## YbPdPb (P-62m, No. 189), (11-20) surface, terminated by 2 Pb over 3 Pd
DFT (r2SCAN) results
work function: 3.95 eV

## Nb5Ga3 (I4/mcm, No. 140), (110) surface, terminated by Nb2Ga2 over 2 Nb
DFT (r2SCAN) results
work function: 4.34 eV

## SrPtSi (P213, No. 198), (111) surface, terminated by Sr over Si
DFT (r2SCAN) results
work function: 3.46 eV

## A-site-ordered perovskite YCu3Mn4O12 (Im-3), (110) surface, ending in 2 O over O
DFT (r2SCAN) results
work function: 5.89 eV